Relaxed structures from a DFT study of an adlayer of EtCp on Rh(100)

They can include metastable forms and reference structures, such as a clean host or a free molecule. Learned potentials proposed many of the starting structures, and made any amorphous part.

A slab (C14H18Rh125), relaxed in rev-vdW-DF2 with the first 75 atoms held:
157
Lattice="13.4753 0 0 0 13.4753 0 0 0 27.5" pbc="T T F"
Rh 0 0 6
Rh 2.695 0 6
Rh 5.39 0 6
Rh 8.085 0 6
Rh 10.78 0 6
Rh 0 2.695 6
Rh 2.695 2.695 6
Rh 5.39 2.695 6
Rh 8.085 2.695 6
Rh 10.78 2.695 6
Rh 0 5.39 6
Rh 2.695 5.39 6
Rh 5.39 5.39 6
Rh 8.085 5.39 6
Rh 10.78 5.39 6
Rh 0 8.085 6
Rh 2.695 8.085 6
Rh 5.39 8.085 6
Rh 8.085 8.085 6
Rh 10.78 8.085 6
Rh 0 10.78 6
Rh 2.695 10.78 6
Rh 5.39 10.78 6
Rh 8.085 10.78 6
Rh 10.78 10.78 6
Rh 1.348 1.348 7.906
Rh 4.043 1.348 7.906
Rh 6.738 1.348 7.906
Rh 9.433 1.348 7.906
Rh 12.128 1.348 7.906
Rh 1.348 4.043 7.906
Rh 4.043 4.043 7.906
Rh 6.738 4.043 7.906
Rh 9.433 4.043 7.906
Rh 12.128 4.043 7.906
Rh 1.348 6.738 7.906
Rh 4.043 6.738 7.906
Rh 6.738 6.738 7.906
Rh 9.433 6.738 7.906
Rh 12.128 6.738 7.906
Rh 1.348 9.433 7.906
Rh 4.043 9.433 7.906
Rh 6.738 9.433 7.906
Rh 9.433 9.433 7.906
Rh 12.128 9.433 7.906
Rh 1.348 12.128 7.906
Rh 4.043 12.128 7.906
Rh 6.738 12.128 7.906
Rh 9.433 12.128 7.906
Rh 12.128 12.128 7.906
Rh 0 0 9.811
Rh 2.695 0 9.811
Rh 5.39 0 9.811
Rh 8.085 0 9.811
Rh 10.78 0 9.811
Rh 0 2.695 9.811
Rh 2.695 2.695 9.811
Rh 5.39 2.695 9.811
Rh 8.085 2.695 9.811
Rh 10.78 2.695 9.811
Rh 0 5.39 9.811
Rh 2.695 5.39 9.811
Rh 5.39 5.39 9.811
Rh 8.085 5.39 9.811
Rh 10.78 5.39 9.811
Rh 0 8.085 9.811
Rh 2.695 8.085 9.811
Rh 5.39 8.085 9.811
Rh 8.085 8.085 9.811
Rh 10.78 8.085 9.811
Rh 0 10.78 9.811
Rh 2.695 10.78 9.811
Rh 5.39 10.78 9.811
Rh 8.085 10.78 9.811
Rh 10.78 10.78 9.811
Rh 1.345 1.35 11.726
Rh 6.74 1.349 11.731
Rh 9.438 1.341 11.74
Rh 12.12 1.335 11.746
Rh 4.043 1.353 11.725
Rh 1.351 4.04 11.726
Rh 6.732 4.044 11.74
Rh 9.432 4.037 11.729
Rh 12.13 4.038 11.723
Rh 4.054 4.056 11.748
Rh 1.349 6.736 11.722
Rh 4.04 6.74 11.745
Rh 6.728 6.73 11.718
Rh 9.435 6.735 11.734
Rh 12.129 6.738 11.722
Rh 1.347 9.433 11.719
Rh 4.043 9.43 11.734
Rh 6.735 9.428 11.748
Rh 9.436 9.434 11.749
Rh 12.125 9.437 11.739
Rh 1.347 12.129 11.723
Rh 4.04 12.127 11.722
Rh 6.737 12.13 11.734
Rh 9.44 12.131 11.717
Rh 12.13 12.129 11.745
Rh 5.373 10.798 13.549
Rh 0.03 0.003 13.551
Rh 2.699 0.002 13.556
Rh 0 2.697 13.557
Rh 2.693 2.694 13.555
Rh 5.39 2.666 13.554
Rh 8.091 2.693 13.55
Rh 10.782 2.72 13.55
Rh 2.669 5.389 13.552
Rh 8.084 5.391 13.591
Rh 10.799 5.386 13.553
Rh 13.472 5.388 13.555
Rh 8.069 8.045 13.597
Rh 0.001 8.08 13.552
Rh 2.666 8.093 13.551
Rh 5.392 8.095 13.605
Rh 10.796 8.064 13.554
Rh 0.029 10.774 13.554
Rh 2.697 10.78 13.556
Rh 8.103 10.804 13.594
Rh 10.774 10.772 13.614
Rh 5.372 13.473 13.552
Rh 8.082 13.461 13.6
Rh 10.8 0.02 13.657
Rh 5.377 5.367 13.676
C 7.597 5.931 15.593
C 7.506 7.411 15.564
C 6.069 7.76 15.605
C 8.715 11.333 15.567
C 8.525 12.803 15.588
C 6.225 5.391 15.71
C 5.316 6.513 15.679
C 10.178 11.057 15.657
C 10.843 12.365 15.669
C 9.858 13.413 15.659
H 12.774 9.914 15.92
H 6.525 3.286 15.997
H 4.288 6.464 16.042
H 10.405 8.941 15.991
H 11.863 12.499 16.028
H 10.027 0.935 16.067
H 8.42 5.452 16.139
H 8.228 7.999 16.145
H 5.723 8.668 16.11
H 7.676 13.238 16.128
H 8.028 10.705 16.15
H 4.869 3.838 16.306
C 5.929 4.106 16.444
C 10.669 9.892 16.502
C 12.157 9.89 16.839
H 12.425 8.976 17.388
H 10.084 9.896 17.444
H 12.438 10.753 17.461
C 6.246 4.216 17.945
H 7.309 4.44 18.113
H 5.652 5.016 18.413
H 6.011 3.272 18.456

A slab (C14H18Rh125), relaxed in rev-vdW-DF2 with the first 75 atoms held:
157
Lattice="13.4753 0 0 0 13.4753 0 0 0 27.5" pbc="T T F"
Rh 0 0 6
Rh 2.695 0 6
Rh 5.39 0 6
Rh 8.085 0 6
Rh 10.78 0 6
Rh 0 2.695 6
Rh 2.695 2.695 6
Rh 5.39 2.695 6
Rh 8.085 2.695 6
Rh 10.78 2.695 6
Rh 0 5.39 6
Rh 2.695 5.39 6
Rh 5.39 5.39 6
Rh 8.085 5.39 6
Rh 10.78 5.39 6
Rh 0 8.085 6
Rh 2.695 8.085 6
Rh 5.39 8.085 6
Rh 8.085 8.085 6
Rh 10.78 8.085 6
Rh 0 10.78 6
Rh 2.695 10.78 6
Rh 5.39 10.78 6
Rh 8.085 10.78 6
Rh 10.78 10.78 6
Rh 1.348 1.348 7.906
Rh 4.043 1.348 7.906
Rh 6.738 1.348 7.906
Rh 9.433 1.348 7.906
Rh 12.128 1.348 7.906
Rh 1.348 4.043 7.906
Rh 4.043 4.043 7.906
Rh 6.738 4.043 7.906
Rh 9.433 4.043 7.906
Rh 12.128 4.043 7.906
Rh 1.348 6.738 7.906
Rh 4.043 6.738 7.906
Rh 6.738 6.738 7.906
Rh 9.433 6.738 7.906
Rh 12.128 6.738 7.906
Rh 1.348 9.433 7.906
Rh 4.043 9.433 7.906
Rh 6.738 9.433 7.906
Rh 9.433 9.433 7.906
Rh 12.128 9.433 7.906
Rh 1.348 12.128 7.906
Rh 4.043 12.128 7.906
Rh 6.738 12.128 7.906
Rh 9.433 12.128 7.906
Rh 12.128 12.128 7.906
Rh 0 0 9.811
Rh 2.695 0 9.811
Rh 5.39 0 9.811
Rh 8.085 0 9.811
Rh 10.78 0 9.811
Rh 0 2.695 9.811
Rh 2.695 2.695 9.811
Rh 5.39 2.695 9.811
Rh 8.085 2.695 9.811
Rh 10.78 2.695 9.811
Rh 0 5.39 9.811
Rh 2.695 5.39 9.811
Rh 5.39 5.39 9.811
Rh 8.085 5.39 9.811
Rh 10.78 5.39 9.811
Rh 0 8.085 9.811
Rh 2.695 8.085 9.811
Rh 5.39 8.085 9.811
Rh 8.085 8.085 9.811
Rh 10.78 8.085 9.811
Rh 0 10.78 9.811
Rh 2.695 10.78 9.811
Rh 5.39 10.78 9.811
Rh 8.085 10.78 9.811
Rh 10.78 10.78 9.811
Rh 1.347 1.348 11.724
Rh 4.043 1.345 11.723
Rh 12.127 1.349 11.747
Rh 6.741 1.352 11.737
Rh 9.443 1.353 11.718
Rh 1.344 4.042 11.728
Rh 4.04 4.048 11.723
Rh 6.739 4.045 11.729
Rh 9.434 4.043 11.738
Rh 12.115 4.027 11.748
Rh 1.352 6.735 11.725
Rh 6.732 6.74 11.739
Rh 9.431 6.737 11.732
Rh 12.131 6.733 11.722
Rh 4.053 6.751 11.747
Rh 1.352 9.431 11.724
Rh 4.045 9.433 11.749
Rh 6.729 9.429 11.719
Rh 9.434 9.428 11.736
Rh 12.131 9.433 11.721
Rh 1.351 12.128 11.718
Rh 4.045 12.125 11.734
Rh 6.736 12.129 11.747
Rh 9.434 12.125 11.743
Rh 12.13 12.128 11.733
Rh 10.786 5.414 13.546
Rh 10.801 10.764 13.55
Rh 0.024 13.46 13.549
Rh 2.697 0 13.556
Rh 5.375 0.017 13.551
Rh 8.112 0.031 13.597
Rh 10.778 0.002 13.595
Rh 0.027 2.693 13.555
Rh 2.701 2.696 13.556
Rh 5.371 2.697 13.551
Rh 8.08 2.689 13.597
Rh 0.002 5.394 13.554
Rh 2.694 5.388 13.557
Rh 5.388 5.363 13.55
Rh 8.081 5.389 13.552
Rh 2.668 8.085 13.553
Rh 8.089 8.094 13.603
Rh 10.802 8.085 13.553
Rh 13.473 8.083 13.556
Rh 8.079 10.747 13.592
Rh 0.002 10.777 13.555
Rh 2.672 10.789 13.553
Rh 5.402 10.789 13.606
Rh 10.802 2.714 13.691
Rh 5.374 8.061 13.665
C 10.237 0.479 15.597
C 8.758 0.601 15.558
C 8.44 2.045 15.599
C 7.733 8.636 15.646
C 7.558 10.117 15.56
C 6.107 10.409 15.594
C 10.804 1.838 15.74
C 9.705 2.77 15.694
C 6.374 8.066 15.672
C 5.405 9.128 15.666
H 12.957 1.754 15.809
H 8.947 6.056 15.801
H 4.387 9.032 16.044
H 7.54 2.406 16.108
H 9.763 3.793 16.061
H 12.32 4.222 16.093
H 6.171 7.07 16.067
H 9.815 8.435 16.143
H 8.247 10.746 16.142
H 5.729 11.295 16.115
H 10.695 13.122 16.148
H 8.145 13.372 16.136
C 12.113 2.079 16.46
C 8.838 8.101 16.545
C 8.857 6.593 16.769
C 12.35 3.51 16.936
H 12.145 1.39 17.327
H 7.944 6.237 17.271
H 13.339 3.596 17.405
H 9.719 6.307 17.389
H 8.731 8.606 17.527
H 11.595 3.82 17.675

A slab (C14H18Rh125), relaxed in rev-vdW-DF2 with the first 75 atoms held:
157
Lattice="13.4753 0 0 0 13.4753 0 0 0 27.5" pbc="T T F"
Rh 0 0 6
Rh 2.695 0 6
Rh 5.39 0 6
Rh 8.085 0 6
Rh 10.78 0 6
Rh 0 2.695 6
Rh 2.695 2.695 6
Rh 5.39 2.695 6
Rh 8.085 2.695 6
Rh 10.78 2.695 6
Rh 0 5.39 6
Rh 2.695 5.39 6
Rh 5.39 5.39 6
Rh 8.085 5.39 6
Rh 10.78 5.39 6
Rh 0 8.085 6
Rh 2.695 8.085 6
Rh 5.39 8.085 6
Rh 8.085 8.085 6
Rh 10.78 8.085 6
Rh 0 10.78 6
Rh 2.695 10.78 6
Rh 5.39 10.78 6
Rh 8.085 10.78 6
Rh 10.78 10.78 6
Rh 1.348 1.348 7.906
Rh 4.043 1.348 7.906
Rh 6.738 1.348 7.906
Rh 9.433 1.348 7.906
Rh 12.128 1.348 7.906
Rh 1.348 4.043 7.906
Rh 4.043 4.043 7.906
Rh 6.738 4.043 7.906
Rh 9.433 4.043 7.906
Rh 12.128 4.043 7.906
Rh 1.348 6.738 7.906
Rh 4.043 6.738 7.906
Rh 6.738 6.738 7.906
Rh 9.433 6.738 7.906
Rh 12.128 6.738 7.906
Rh 1.348 9.433 7.906
Rh 4.043 9.433 7.906
Rh 6.738 9.433 7.906
Rh 9.433 9.433 7.906
Rh 12.128 9.433 7.906
Rh 1.348 12.128 7.906
Rh 4.043 12.128 7.906
Rh 6.738 12.128 7.906
Rh 9.433 12.128 7.906
Rh 12.128 12.128 7.906
Rh 0 0 9.811
Rh 2.695 0 9.811
Rh 5.39 0 9.811
Rh 8.085 0 9.811
Rh 10.78 0 9.811
Rh 0 2.695 9.811
Rh 2.695 2.695 9.811
Rh 5.39 2.695 9.811
Rh 8.085 2.695 9.811
Rh 10.78 2.695 9.811
Rh 0 5.39 9.811
Rh 2.695 5.39 9.811
Rh 5.39 5.39 9.811
Rh 8.085 5.39 9.811
Rh 10.78 5.39 9.811
Rh 0 8.085 9.811
Rh 2.695 8.085 9.811
Rh 5.39 8.085 9.811
Rh 8.085 8.085 9.811
Rh 10.78 8.085 9.811
Rh 0 10.78 9.811
Rh 2.695 10.78 9.811
Rh 5.39 10.78 9.811
Rh 8.085 10.78 9.811
Rh 10.78 10.78 9.811
Rh 4.028 1.334 11.744
Rh 6.733 1.345 11.721
Rh 9.432 1.35 11.735
Rh 12.125 1.353 11.747
Rh 1.349 4.043 11.732
Rh 4.046 4.039 11.721
Rh 6.738 4.041 11.722
Rh 9.428 4.039 11.744
Rh 12.116 4.05 11.714
Rh 1.346 6.74 11.729
Rh 4.043 6.741 11.724
Rh 6.742 6.737 11.725
Rh 9.445 6.721 11.749
Rh 12.123 6.735 11.741
Rh 1.356 9.439 11.736
Rh 4.046 9.435 11.737
Rh 6.74 9.431 11.723
Rh 9.435 9.427 11.724
Rh 12.13 9.435 11.73
Rh 1.357 12.134 11.721
Rh 4.043 12.125 11.749
Rh 6.737 12.125 11.724
Rh 9.431 12.127 11.722
Rh 12.129 12.13 11.736
Rh 1.344 1.346 11.752
Rh 5.418 0 13.55
Rh 2.71 2.721 13.548
Rh 2.712 5.389 13.549
Rh 0.001 8.093 13.542
Rh 10.76 13.458 13.547
Rh 8.086 -0.001 13.556
Rh 5.388 2.694 13.557
Rh 8.056 2.685 13.55
Rh 10.784 2.689 13.603
Rh 13.458 2.745 13.599
Rh 5.387 5.39 13.556
Rh 8.058 5.389 13.551
Rh 13.472 5.392 13.591
Rh 2.705 8.059 13.556
Rh 5.399 8.082 13.552
Rh 8.085 8.086 13.554
Rh 10.782 8.113 13.553
Rh 0.018 10.79 13.608
Rh 2.69 10.774 13.618
Rh 5.417 10.77 13.556
Rh 8.091 10.777 13.556
Rh 10.764 10.782 13.555
Rh 13.467 13.451 13.597
Rh 2.718 0.023 13.659
Rh 10.761 5.413 13.685
C 11.461 3.037 15.6
C 12.895 3.396 15.559
C 12.974 4.878 15.594
C 0.644 11.333 15.579
C 2.714 12.49 15.645
C 0.374 12.789 15.594
C 1.665 -0.001 15.652
C 10.699 4.279 15.688
C 11.597 5.407 15.733
H 2.456 8.181 15.692
C 2.122 11.137 15.651
H 11.635 7.559 15.816
H 1.784 1.012 16.037
H 9.669 4.306 16.043
H 11.121 2.128 16.107
H 0.144 2.816 16.146
H 0.315 5.359 16.15
H 9.18 6.872 16.073
H 3.711 12.667 16.054
H 12.97 13.178 16.119
H 13.467 10.669 16.163
C 11.322 6.704 16.461
H 3.812 10.108 16.491
C 2.155 8.727 16.619
C 2.718 10.14 16.634
H 1.055 8.707 16.659
C 9.882 6.91 16.924
H 12.002 6.743 17.335
H 9.771 7.895 17.399
H 2.546 8.139 17.462
H 2.554 10.57 17.645
H 9.579 6.145 17.654

A slab (C21H27Rh125), relaxed in rev-vdW-DF2 with the first 75 atoms held:
173
Lattice="13.4753 0 0 0 13.4753 0 0 0 27.5" pbc="T T F"
Rh 0 0 6
Rh 2.695 0 6
Rh 5.39 0 6
Rh 8.085 0 6
Rh 10.78 0 6
Rh 0 2.695 6
Rh 2.695 2.695 6
Rh 5.39 2.695 6
Rh 8.085 2.695 6
Rh 10.78 2.695 6
Rh 0 5.39 6
Rh 2.695 5.39 6
Rh 5.39 5.39 6
Rh 8.085 5.39 6
Rh 10.78 5.39 6
Rh 0 8.085 6
Rh 2.695 8.085 6
Rh 5.39 8.085 6
Rh 8.085 8.085 6
Rh 10.78 8.085 6
Rh 0 10.78 6
Rh 2.695 10.78 6
Rh 5.39 10.78 6
Rh 8.085 10.78 6
Rh 10.78 10.78 6
Rh 1.348 1.348 7.906
Rh 4.043 1.348 7.906
Rh 6.738 1.348 7.906
Rh 9.433 1.348 7.906
Rh 12.128 1.348 7.906
Rh 1.348 4.043 7.906
Rh 4.043 4.043 7.906
Rh 6.738 4.043 7.906
Rh 9.433 4.043 7.906
Rh 12.128 4.043 7.906
Rh 1.348 6.738 7.906
Rh 4.043 6.738 7.906
Rh 6.738 6.738 7.906
Rh 9.433 6.738 7.906
Rh 12.128 6.738 7.906
Rh 1.348 9.433 7.906
Rh 4.043 9.433 7.906
Rh 6.738 9.433 7.906
Rh 9.433 9.433 7.906
Rh 12.128 9.433 7.906
Rh 1.348 12.128 7.906
Rh 4.043 12.128 7.906
Rh 6.738 12.128 7.906
Rh 9.433 12.128 7.906
Rh 12.128 12.128 7.906
Rh 0 0 9.811
Rh 2.695 0 9.811
Rh 5.39 0 9.811
Rh 8.085 0 9.811
Rh 10.78 0 9.811
Rh 0 2.695 9.811
Rh 2.695 2.695 9.811
Rh 5.39 2.695 9.811
Rh 8.085 2.695 9.811
Rh 10.78 2.695 9.811
Rh 0 5.39 9.811
Rh 2.695 5.39 9.811
Rh 5.39 5.39 9.811
Rh 8.085 5.39 9.811
Rh 10.78 5.39 9.811
Rh 0 8.085 9.811
Rh 2.695 8.085 9.811
Rh 5.39 8.085 9.811
Rh 8.085 8.085 9.811
Rh 10.78 8.085 9.811
Rh 0 10.78 9.811
Rh 2.695 10.78 9.811
Rh 5.39 10.78 9.811
Rh 8.085 10.78 9.811
Rh 10.78 10.78 9.811
Rh 1.344 1.35 11.732
Rh 6.739 1.347 11.739
Rh 9.436 1.345 11.74
Rh 12.115 1.339 11.738
Rh 4.035 1.352 11.734
Rh 1.35 4.041 11.72
Rh 6.735 4.043 11.735
Rh 9.431 4.041 11.732
Rh 12.129 4.041 11.719
Rh 4.054 4.057 11.741
Rh 1.35 6.739 11.718
Rh 4.046 6.738 11.743
Rh 6.733 6.731 11.712
Rh 9.434 6.732 11.735
Rh 12.13 6.738 11.718
Rh 1.362 9.444 11.734
Rh 9.437 9.43 11.746
Rh 12.131 9.433 11.731
Rh 1.347 12.127 11.735
Rh 4.035 12.12 11.714
Rh 6.737 12.129 11.743
Rh 9.441 12.133 11.713
Rh 12.13 12.131 11.734
Rh 4.043 9.432 11.751
Rh 6.735 9.433 11.752
Rh 0.001 0.006 13.546
Rh 5.389 2.683 13.547
Rh 10.786 2.721 13.545
Rh 2.67 8.065 13.548
Rh 10.801 8.069 13.549
Rh -0.001 10.774 13.545
Rh 2.697 0.007 13.598
Rh -0.001 2.704 13.55
Rh 2.693 2.714 13.553
Rh 8.081 2.691 13.553
Rh 0 5.39 13.554
Rh 2.666 5.39 13.551
Rh 8.091 5.396 13.602
Rh 10.802 5.39 13.553
Rh 8.076 8.049 13.594
Rh 0.003 8.08 13.551
Rh 5.407 8.071 13.599
Rh 5.381 10.808 13.596
Rh 8.124 10.805 13.592
Rh 10.777 10.776 13.601
Rh 5.35 13.47 13.596
Rh 8.096 13.463 13.598
Rh 10.802 0.023 13.665
Rh 5.372 5.364 13.665
Rh 2.672 10.76 13.667
C 7.734 5.931 15.644
C 7.544 7.411 15.558
C 6.088 7.687 15.589
C 10.256 11.135 15.643
C 8.777 11.327 15.556
C 4.976 11.496 15.585
C 8.503 12.785 15.59
C 4.684 12.95 15.556
C 3.203 13.125 15.643
C 6.38 5.348 15.672
C 5.4 6.398 15.669
C 3.692 10.796 15.668
C 2.633 11.766 15.674
C 10.842 12.487 15.674
C 9.794 13.469 15.674
H 0.599 0.811 15.834
H 8.94 3.352 15.822
H 12.864 10.002 15.863
H 4.383 6.289 16.049
H 5.308 0.161 16.146
H 9.904 1.007 16.06
H 2.968 1.733 16.124
H 6.188 4.346 16.056
H 9.818 5.734 16.135
H 5.709 8.561 16.131
H 10.506 9.045 16.096
H 3.59 9.78 16.051
H 5.855 11.127 16.126
H 1.635 11.563 16.061
H 11.845 12.677 16.056
H 7.63 13.171 16.127
H 8.219 8.044 16.152
H 8.145 10.653 16.152
C 2.663 0.753 16.541
C 8.842 5.406 16.545
C 10.788 10.022 16.536
C 1.158 0.742 16.79
C 8.86 3.9 16.784
C 12.288 10.043 16.811
H 7.951 3.552 17.297
H 0.835 13.302 17.311
H 0.86 1.604 17.404
H 9.727 3.618 17.4
H 12.585 9.169 17.41
H 12.592 10.949 17.359
H 3.187 0.666 17.516
H 8.739 5.921 17.523
H 10.246 10.086 17.502

A slab (C21H27Rh125), relaxed in rev-vdW-DF2 with the first 75 atoms held:
173
Lattice="13.4753 0 0 0 13.4753 0 0 0 27.5" pbc="T T F"
Rh 0 0 6
Rh 2.695 0 6
Rh 5.39 0 6
Rh 8.085 0 6
Rh 10.78 0 6
Rh 0 2.695 6
Rh 2.695 2.695 6
Rh 5.39 2.695 6
Rh 8.085 2.695 6
Rh 10.78 2.695 6
Rh 0 5.39 6
Rh 2.695 5.39 6
Rh 5.39 5.39 6
Rh 8.085 5.39 6
Rh 10.78 5.39 6
Rh 0 8.085 6
Rh 2.695 8.085 6
Rh 5.39 8.085 6
Rh 8.085 8.085 6
Rh 10.78 8.085 6
Rh 0 10.78 6
Rh 2.695 10.78 6
Rh 5.39 10.78 6
Rh 8.085 10.78 6
Rh 10.78 10.78 6
Rh 1.348 1.348 7.906
Rh 4.043 1.348 7.906
Rh 6.738 1.348 7.906
Rh 9.433 1.348 7.906
Rh 12.128 1.348 7.906
Rh 1.348 4.043 7.906
Rh 4.043 4.043 7.906
Rh 6.738 4.043 7.906
Rh 9.433 4.043 7.906
Rh 12.128 4.043 7.906
Rh 1.348 6.738 7.906
Rh 4.043 6.738 7.906
Rh 6.738 6.738 7.906
Rh 9.433 6.738 7.906
Rh 12.128 6.738 7.906
Rh 1.348 9.433 7.906
Rh 4.043 9.433 7.906
Rh 6.738 9.433 7.906
Rh 9.433 9.433 7.906
Rh 12.128 9.433 7.906
Rh 1.348 12.128 7.906
Rh 4.043 12.128 7.906
Rh 6.738 12.128 7.906
Rh 9.433 12.128 7.906
Rh 12.128 12.128 7.906
Rh 0 0 9.811
Rh 2.695 0 9.811
Rh 5.39 0 9.811
Rh 8.085 0 9.811
Rh 10.78 0 9.811
Rh 0 2.695 9.811
Rh 2.695 2.695 9.811
Rh 5.39 2.695 9.811
Rh 8.085 2.695 9.811
Rh 10.78 2.695 9.811
Rh 0 5.39 9.811
Rh 2.695 5.39 9.811
Rh 5.39 5.39 9.811
Rh 8.085 5.39 9.811
Rh 10.78 5.39 9.811
Rh 0 8.085 9.811
Rh 2.695 8.085 9.811
Rh 5.39 8.085 9.811
Rh 8.085 8.085 9.811
Rh 10.78 8.085 9.811
Rh 0 10.78 9.811
Rh 2.695 10.78 9.811
Rh 5.39 10.78 9.811
Rh 8.085 10.78 9.811
Rh 10.78 10.78 9.811
Rh 1.342 1.349 11.732
Rh 4.034 1.348 11.731
Rh 6.737 1.347 11.737
Rh 12.115 1.341 11.737
Rh 9.434 1.35 11.739
Rh 1.346 4.04 11.723
Rh 4.042 4.042 11.73
Rh 6.733 4.042 11.733
Rh 12.125 4.043 11.722
Rh 9.418 4.055 11.742
Rh 1.349 6.739 11.72
Rh 4.046 6.734 11.736
Rh 6.746 6.73 11.713
Rh 9.43 6.733 11.741
Rh 12.129 6.739 11.718
Rh 1.366 9.443 11.737
Rh 9.439 9.432 11.745
Rh 12.136 9.435 11.727
Rh 1.346 12.127 11.736
Rh 4.036 12.119 11.714
Rh 6.739 12.13 11.743
Rh 9.441 12.135 11.713
Rh 12.13 12.131 11.734
Rh 4.046 9.432 11.753
Rh 6.741 9.435 11.752
Rh 0.002 0.01 13.544
Rh 5.385 2.684 13.549
Rh 8.078 2.691 13.547
Rh 10.779 2.721 13.548
Rh 2.68 8.06 13.55
Rh 10.807 8.08 13.545
Rh -0.001 10.776 13.545
Rh 2.698 0.007 13.596
Rh 2.693 2.715 13.552
Rh 13.47 2.698 13.555
Rh 0.003 5.388 13.555
Rh 2.674 5.388 13.55
Rh 5.38 5.392 13.596
Rh 10.808 5.395 13.551
Rh 5.42 8.049 13.6
Rh 0.004 8.081 13.551
Rh 8.082 8.063 13.592
Rh 5.381 10.806 13.597
Rh 8.126 10.809 13.593
Rh 10.779 10.779 13.602
Rh 5.353 13.468 13.593
Rh 8.098 13.468 13.597
Rh 10.803 0.026 13.664
Rh 8.108 5.372 13.688
Rh 2.677 10.756 13.664
C 5.716 6.051 15.6
C 6.073 7.486 15.559
C 7.557 7.566 15.593
C 10.254 11.139 15.643
C 8.776 11.345 15.555
C 4.961 11.469 15.589
C 8.515 12.805 15.588
C 4.719 12.932 15.562
C 3.249 13.156 15.63
C 9.813 0.002 15.672
C 6.958 5.291 15.687
C 8.086 6.189 15.737
C 3.652 10.813 15.668
C 2.629 11.822 15.662
C 10.851 12.485 15.674
H 10.233 6.272 15.878
H 12.85 9.972 15.864
H 9.604 3.801 16.031
H 6.986 4.258 16.034
H 1.618 11.668 16.044
H 11.858 12.668 16.049
H 5.369 0.124 16.146
H 9.931 1.015 16.059
H 4.803 5.712 16.1
H 5.487 8.205 16.148
H 10.481 9.048 16.096
H 3.515 9.807 16.068
H 5.822 11.066 16.134
H 7.648 13.198 16.129
H 3.154 1.758 16.175
H 8.034 8.372 16.166
H 8.137 10.683 16.157
H 1.609 0.909 16.29
C 2.689 0.803 16.483
C 9.372 5.919 16.489
C 10.774 10.021 16.537
C 12.275 10.024 16.811
C 9.602 4.47 16.91
H 10.577 4.368 17.408
H 9.37 6.567 17.388
H 12.56 9.149 17.414
H 12.591 10.927 17.356
H 10.234 10.092 17.503
H 8.824 4.123 17.608
C 2.93 0.562 17.982
H 4.004 0.485 18.207
H 2.449 13.104 18.314
H 2.516 1.388 18.577
